Calculations on Nb₃AtBr₇ in P3m1 with r2SCAN+rVV10 yield a density of 5.57 g/cm³ and a formation energy with spin-orbit coupling of -0.996 eV/atom.
Calculations on Li3Ta12O31 in Pm with r2SCAN meta-GGA yield a density of 7.58 g/cm³.